## uncovered (111) face of copper, Si atom (bonded to 3 H and N, and to 3 Cu of the surface; one of 2 alike) of intact adsorbed trisilylamine, adsorbed at an areal density of 1.14/nm²
PBEsol ΔSCF on r2SCAN+rVV10 geometries results
remark: its lab check passed, but had no case like this
binding energy E_b of the silicon 2p3/2 level with respect to the Fermi energy after calibration to one experimental line: 100.79 eV

## a shorted capacitor of polar (Pca21) Hf0.5Zr0.5O2 (001) between Mo(110) electrodes, 8 cation planes thick, ordered alloy, bcc Mo strained to fit the film, abrupt single-domain model, polarization counted from cubic fluorite, with 1/2 O added and 1/2 H added for each outermost cation at its top interface, polarized away from the top interface
PBEsol on r2SCAN+rVV10 geometries results
remark: not checked against measurements; includes any change in the interface's reconstruction
energy change from the stoichiometric interface (relative to O2 and H2 at 0 K, uncorrected): -4.41 eV per OH added

## amorphous InGaZnO_x (In/Ga/Zn molar ratio 4/2/3), O atom (bonded to 4 In; 3.58 Å from the defect) at an O vacancy holding one H (charge +1; as H on metal; the missing O was bonded to 1 In, 1 Ga and 1 Zn; nearest metals Ga at 2.0 Å, Zn at 2.0 Å, In at 2.2 Å, In at 3.2 Å and In at 3.3 Å)
HSE06 on r2SCAN geometries results
remark: such values missed their lab check; a learned potential made the glass; includes a lasting rearrangement of the glass
¹⁷O quadrupolar coupling constant C_Q: 2.02 MHz

## AlN(0001) with 3/4 ML of F (1 ML = one per top-layer Al atom), Al atom (in C2H6Al; bonded to 2 C, and to 2 F of the surface) of reacted AlMe2Cl (split into C2H6Al (on Al and F) and Cl (on Al)), adsorbed at an areal density of 1.00/nm²
r2SCAN ΔSCF on r2SCAN+rVV10 geometries results
remark: its lab check passed, but had no case like this; the slab has an unscreened polarization field; the slab's own field lowers the top's lines by roughly 0.55 eV against the substrate's; other products may be lower
E_B(Al 2p3/2) − E_B(substrate Al 2p3/2): 1.45 eV
Al 2p3/2 BE shift from the substrate line (initial-state part only): 0.58 eV

## Ti-substituted Hf0.5Zr0.5O2 with the tetragonal P42/nmc structure and an Ti cation fraction of 9.38%, relaxed lattice parameters and positions (zero stress), one Zr15Hf14Ti3O64 SQS, no configurational averaging
r2SCAN+rVV10 results
remark: this method missed its lab check
relative energy with respect to the ferroelectric Pca2_1 phase: 28.6 meV per formula unit

## amorphous indium gallium oxide with an atomic In:Ga ratio of 3:1, O atom (neighbours Ga at 1.82 Å (which has 4 O), In at 2.06 Å (5 O), In at 2.22 Å (6 O)), defect-free, melt-quenched sample 4, broadened by 1 eV, energy scale aligned to the experimental peak of ZnO
r2SCAN with half a core hole results
remark: not checked against measurements; a learned potential made the glass
O K-edge absorption intensity at the top of peak 1 of 3 (as a cross section): 1.03 Mb
oxygen K-edge photoabsorption cross section at peak 2 of 3: 0.70 Mb
O K-edge absorption cross section at the 3rd of 3 peaks: 0.74 Mb

## gaseous C3F3, name: trifluoropropargyl radical
ωB97M-V//ωB97X-D3(BJ) results
remark: not checked against measurements
vertical ionization potential: 9.15 eV
VEA: 1.12 eV
vertical electron detachment energy of the anion: 3.05 eV

## LaAlO3 perovskite, (001)-oriented film under +1% biaxial strain, space group Imma
PBEsol results
remark: not checked against measurements
strain energy E_strain relative to the zero-stress cell: 9.7 meV per formula unit
average in-plane stress (tensile positive): 3.1 GPa

## amorphous form of InGaZnO4, Zn atom (bonded to 4 O; 2.94 Å from the defect) at an O vacancy holding two H (charge 0; as two H on metals; the missing O was bonded to 3 In and 1 Zn; nearest metals In at 2.1 Å, In at 2.3 Å, Zn at 2.3 Å, In at 2.4 Å and Zn at 2.9 Å)
r²SCAN results
remark: not checked against measurements; a learned potential made the glass; includes a lasting rearrangement of the glass; with the core hole its sign may differ
initial-state Zn 1s core-level binding energy shift relative to the Zn average in the defect-free film: 0.08 eV
initial-state Zn 1s core-level binding energy shift relative to the same atom in the defect-free structure: -0.07 eV

## the third intermediate in the aqueous cleavage of the Si-O bond of SiF3-OSiH3 (a cluster model of SiO2) by water (helped by NH4⁺), 3 further explicit waters, etchant at 1 mol/L, associative path; at this point: adduct
B3LYP-D4/C-PCM results
distance between the central Si and the leaving O: 1.882 Å

## gaseous CoH(CO)4⁺, doublet, cation of: tetracarbonylhydridocobalt
ωB97X-D3(BJ) results
maximum C–Co–H valence angle: 174 degrees

## diamond-cubic Ge in Fd-3m, Fe on Ge's site
DD-RSH-CAM results
remark: an unsure finite-size correction; spin-orbit coupling matters here, and is left out; may be too deep; less sure for a partly filled d or f shell; this method missed its lab check
acceptor ionization energy (0/-): 0.26 eV
(0/-) level's depth below the conduction band minimum: 0.45 eV
measured: Ge (Fd-3m): defect level above the valence band 0.35 eV (for Fe, deep acceptor), defect level below the conduction band 0.27 eV (for Fe, acceptor)

## TiO2 (brookite, 6 Zr in place of Ti per 8 f.u. cell), one quasi-random cell, stress-free, space group Pc
HSE06 on r2SCAN+rVV10 geometries results
remark: not checked against measurements; the brookite cell is probably only metastable; the brookite cell's phonons weren't tested
calculated band-gap energy: 4.68 eV

## the gas-phase dissociation SiCl3(NiPr2) → SiCl2(NiPr2) + Cl
r2SCAN-D4//ωB97X-D3(BJ) results
remark: not checked against measurements
bond dissociation energy D_0: 4.61 eV

## bare, unpassivated amorphous Al2O3, F atom (bonded to H, and to Al of the surface; donating an H bond to O) of intact adsorbed HF, adsorbed at an areal density of 0.90/nm²
PBEsol ΔSCF on r2SCAN+rVV10 geometries results
remark: not checked against measurements; one small patch, and a learned potential made the glass; at best metastable, as a reacted form is lower
ΔBE(F 1s) vs. F bonded to H in HF(g): -1.86 eV

## TS2 (Si–N bond cleavage, SiCN model cluster Si(NH2)3-N(CH3)SiH3, aqueous HF + H3O⁺ etchant), 3 further explicit waters, etchant at 1 mol/L, its parts already together, associative path; at this point: Si-O forms
ωB97M-V/SMD//B3LYP-D4 results
bond order (Wiberg) of the Si–N linkage to the departing fragment: 0.71
partial charge on the central Si from IAO population analysis: 1.77 e
leaving N atom charge (IAO): -1.03 e
Wiberg bond index of the forming Si–O bond: 0.14

## Si–O bond cleavage in Si(OSiH3)2(OCH3)-OSiH3 (a cluster model of SiO2) by HF2⁻ in aqueous solution, with 3 extra explicit water molecules and 1 M etchant, via an associative route
ωB97M-V/SMD//B3LYP-D4 results
remark: this method missed its lab check
relative Gibbs energy of the pre-reactive complex (25 °C, separated reactants as zero): 28.2 kJ mol⁻¹
Gibbs free energy change at 25 °C from the separated reactants to transition state 1 (Si-F bond-forming step): 49.3 kJ mol⁻¹
ΔG(separated reactants → intermediate adduct) at 25 °C: 24.3 kJ mol⁻¹
ΔG‡ of the second TS (Si–O scission with H transfer, 25 °C) measured from the separated reactants: 55.8 kJ mol⁻¹
ΔG of the product complex vs. separated reactants (25 °C): 9.1 kJ mol⁻¹

## nitrogen-on-oxygen substitutional defect in amorphous indium-gallium-zinc oxide (In:Ga:Zn molar ratio of 1:2:1), on a host O site, original nearest neighbours Zn (1.87 Å), Zn (1.91 Å) and In (1.99 Å)
HSE06 results
remark: a learned potential made the glass; not checked against measurements, and a related check on crystals missed; one site in one model; includes a lasting rearrangement of the glass
(+/-) level relative to the valence band maximum: 1.98 eV

## gas-phase dissociative ionization e⁻ + ZnMe(OPh) → Zn(OPh) + CH3⁺ + 2 e⁻
B2GP-PLYP-D3(BJ)//ωB97X-D3(BJ) results
remark: not checked against measurements
0 K thermochemical threshold energy: 12.94 eV

## ZnTe (zinc telluride), Ru_{i}
HSE06 results
remark: a lower state may be missing; spin-orbit coupling matters here, and is left out; less sure for a partly filled d or f shell; this method missed its lab check
(+/0) level relative to the valence band maximum: 0.79 eV
donor ionization energy (+/0): 1.53 eV

## gas-phase dissociative ionization e⁻ + ZrCl3(Me-amd) → ZrCl3 + Me-amd⁺ (rearranged) + 2 e⁻, Me-amd: N,N'-dimethylacetamidinato
B2GP-PLYP-D3(BJ)//ωB97X-D3(BJ) results
remark: not checked against measurements
0 K thermochemical threshold energy: 13.10 eV

## hydroxylated monoclinic HfO2(001), with 7.6 bridging OH per nm², C atom (in C9H24HfN3; bonded to 3 H and C; one of 3 alike) of the adsorbed product of the step O-H* + Hf(NEtMe)4 → O-Hf(NEtMe)3* + HNEtMe, coverage 0.95 per nm²
r2SCAN ΔSCF on r2SCAN+rVV10 geometries results
remark: its lab check passed, but had no case like this; the product may have lower forms
C 1s XPS binding energy referred to the vacuum level of the surface before adsorption and calibrated to a single measured peak: 289.71 eV

## amorphous Ta2O5 network, reaction Ta-O + H2O → Ta-OH + H-O of one molecule with one Ta-O bond, a single 1.92 Å bond, picked for its low product energy, between the attacked Ta (bound to 6 O) and the leaving O (bound to 2 Ta, bond angle 143°)
rev-vdW-DF2 on r2SCAN+rVV10 geometries results
remark: not checked against measurements; a learned potential made the glass; other bonds change too; the search is unsure in glasses with a metal
encounter complex energy relative to the infinitely separated molecule and glass: -0.74 eV

## amorphous HfF4, reaction Hf* + 4 F* + 3 SiCl4(g) → Hf vacancy + HfFCl3(g) + 3 SiFCl3(g) at a top Hf atom (originally bonded to 6 F), 1.39 nm² cell
r2SCAN+rVV10 results
remark: this method missed its lab check on which materials etch; one site of one small amorphous model
overall reaction energy per atom removed: 1.93 eV